Calculated properties

At the r2SCAN+rVV10 shifted to the HSE06 gap level, Li3Ba2US6 (lithium barium uranium sulfide) [C2/m, monoclinic] shows an optical absorption edge at 1 μm⁻¹ (direct transitions only) of 3.41 eV, a calculated absorption onset energy minus bandgap of 0.59 eV, an optical absorption edge at 10 μm⁻¹ (direct transitions only) of 3.67 eV, an α at 589 nm (direct transitions only) of 0.00 per μm and a limiting efficiency of a 0.5-micrometre-thick solar cell based on the direct absorption spectrum of 2.6 %.
At the r2SCAN shifted to the HSE06 gap+SOC level, LiCa2NpO6 (lithium calcium neptunium oxide) [R3, rhombohedral] shows an optical absorption edge at 1 μm⁻¹ (direct transitions only) of 2.86 eV, a calculated absorption onset energy minus bandgap of 0.01 eV, an optical absorption edge at 10 μm⁻¹ (direct transitions only) of 4.29 eV, an α at 589 nm (direct transitions only) of 0.00 per μm and a limiting efficiency of a 0.5-micrometre-thick solar cell based on the direct absorption spectrum of 5.2 %.
At the r2SCAN+rVV10 shifted to the HSE06 gap level, C16H16N2O5S [P21, monoclinic] shows an optical absorption edge at 1 μm⁻¹ (direct transitions only) of 4.25 eV, a calculated absorption onset energy minus bandgap of 0.30 eV, an optical absorption edge at 10 μm⁻¹ (direct transitions only) of 4.27 eV, an α at 589 nm (direct transitions only) of 0.00 per μm and a limiting efficiency of a 0.5-micrometre-thick solar cell based on the direct absorption spectrum of 0.0 %.
According to r2SCAN shifted to the HSE06 gap+SOC, Rb3PbCl5 (rubidium lead chloride) [Pnma, orthorhombic] has an optical absorption edge at 1 μm⁻¹ (direct transitions only) of 4.66 eV, a calculated absorption onset energy minus bandgap of 0.01 eV, an optical absorption edge at 10 μm⁻¹ (direct transitions only) of 4.67 eV, an α at 589 nm (direct transitions only) of 0.00 per μm and a limiting efficiency of a 0.5-micrometre-thick solar cell based on the direct absorption spectrum of 0.0 %.